DFT results

With hybrid DFT (HSE06), we obtain for rhombohedral LaGaF₆ (lanthanum gallium fluoride) (R-3m) a theoretical bandgap of 8.7 eV. Calculations on orthorhombic SrMnN₂ (strontium manganese nitride) (Cmce) with DFT (r2SCAN) yield a mean atomic volume of 14 A^3/atom.